DFT results

the reaction B2* → 2 B* on Si-terminated TaSi₂(101̄2) was studied in r2SCAN+rVV10//rev-vdW-DF2 (remark: not checked against measurements), where its ΔE_rxn (species adsorbed separately) equals -0.31 eV.